Simulation summary

| crystal | space group | functional | density of states within about 0.4 eV of the Fermi level [states/eV per atom] |
|---|---|---|---|
| Cu$_{10}$Hg$_{4}$AlGa | Cmmm | DFT-PBEsol | 0.244 |